Computed values

* monoclinic La3RhAl [C2/m]: r²SCAN interband ε2 at 3 eV 14, interband ε2 at 5 eV 7.3